AgTeS₂ [Pmn2₁], pressure: 3 GPa | DFT-PBEsol | calculated energy band gap: 0.00 eV
Rh3IrAl4 [P4/mmm] | AM05 | calculated energy band gap: 0.00 eV
C₅H₅BO₄ [P2₁/c], +2.4% biaxial strain parallel to (001) | vdW-DF | calculated minimum direct energy gap: 2.597 eV
Sr2ZrO2Te2 [I4/mmm] | DFT (LDA) | θ_D^el: 332.6 K | median energy of optical transitions: 3.994 eV
InAl₇As₇Bi [Cm] | DFT-PBEsol | volume per atom: 24.5 Å³/atom
NbVN₂ [Imm2] | DFT (r2SCAN) | calculated energy band gap: 0.00 eV
FeV2InN [P4/mmm], spins 120° spiral | DFT-PBEsol | maximum atom-resolved spin moment: 1.264 μB | energy relative to the FM-initialized state: 107.6 meV per Fe atom | N(E) within ~0.4 eV of E_F: 1.107 states/eV per atom
GaAl₄N₂P₃ [R3m], in the unit cell of GaAl₄N₂As₃ | mBEEF | calculated energy band gap: 0.00 eV
InGaAlSb₃ [Cm], uniaxially strained by +3% along [001], zero transverse strain | evGW0@r2SCAN | calculated energy band gap: 0.91 eV
Tl₃Na₆SbAs₂O₁₂ [I222] | hybrid DFT (HSE06) | calculated minimum direct energy gap: 3.962 eV
UO2H2 [R-3m] | DD-RSH-CAM | calculated energy band gap: 5.43 eV
LuAlB2O6 [R-3], +0.8% biaxial strain in the (0001) plane | DFT-PBEsol | volume per atom: 9.6 Å³/atom
Ti₂NbCoSi₄ [Pmmm] | RPA@r2SCAN | ΔH_f: -0.29 eV/atom
C₃H₇NO₂Te [P2₁2₁2₁] | HSE06+D3(BJ) | effective mass of electrons: 2.68 m0
Cs3SO4H [P-43m] | r2SCAN+rVV10 | calculated minimum direct energy gap: 3.364 eV
VAu₃ [Pm3̄m] | DFT (LDA) | maximum atom-resolved spin moment: 2.312 μB